Computed values

- chalcopyrite CuGaTe2: AMSET without the carriers' screening of phonons (r²SCAN's bands fitted to HSE06's, with spin-orbit coupling) share of polar phonons in the pure crystal's scattering of holes at 600 K 89 %, ratio of the best axis's peak power factor with holes at 600 K by AMSET to the worst axis's at that doping 1.1, peak power factor with holes at 600 K by AMSET along the best axis 30.0 μW/(cm K²), conductivity with 10¹⁹ holes per cm³ at 600 K by AMSET 120 S/cm, mobility with 10¹⁹ holes per cm³ at 600 K by AMSET 75 cm²/(V s)
- MgBe2Te3 (Cc): AMSET without the carriers' screening of phonons (r²SCAN's bands fitted to HSE06's, with spin-orbit coupling) share of polar phonons in the pure crystal's scattering of holes at 600 K 94 %, ratio of the best axis's peak power factor with holes at 600 K by AMSET to the worst axis's at that doping 1.1, peak power factor with holes at 600 K by AMSET along the best axis 13.6 μW/(cm K²), conductivity with 10¹⁹ holes per cm³ at 600 K by AMSET 43 S/cm, mobility with 10¹⁹ holes per cm³ at 600 K by AMSET 27 cm²/(V s)